Computed values

When rhombohedral Ba$_{2}$NF(10$\bar{1}$4) covered by cubic MgSe(100) is calculated with r²SCAN+rVV10 with HSE06 band edges, the valence offset (film less substrate) is 0.134 eV and the conduction offset (film less substrate) is 0.832 eV.
When an In$_{0.125}$Al$_{0.5}$Ga$_{0.375}$P/InAlP (87.5% In) heterostructure, pseudomorphic on GaAs(001) is calculated with HSE06 + SOC, the electron barrier from the first layer into the second is 0.00111 eV, the hole barrier from the first layer into the second is -0.213 eV, the computed first layer's gap is 1.93 eV and the computed second layer's gap is 1.72 eV.
When a cubic LaRu$_{2}$(100)/cubic CaO(100) Schottky contact is calculated with r²SCAN+rVV10 with HSE06 band edges (remark: this method failed a lab check: a barrier's change between two metals on one substrate), the electron barrier is 1.88 eV and the hole barrier is 3.43 eV.
When zinc-blende ZnTe(110) covered by tetragonal CuGaS$_{2}$(110) is calculated with r²SCAN+rVV10 with HSE06 band edges, the valence offset (film less substrate) is -0.156 eV and the conduction offset (film less substrate) is -0.00590 eV.